First-principles data

compound; symmetry; system; expt.; theory; result
perovskite KZnF₃; Pm3̄m, No. 221; -; bulk modulus = 79.97 GPa (perovskite, 295 K, adiabatic, ultrasonic pulse); rev-vdW-DF2; incompressibility 77 GPa
diamond (C); -; r2SCAN-optimized structure; "refractive index = 2.419 (diamond, 298 K); C (graphite, P63/mmc): size of the birefringence = 0.5 (single crystal)"; r²SCAN with independent particles and HSE06's gap, at long wavelengths; "refractive index 2.30; birefringence Δn 0.000"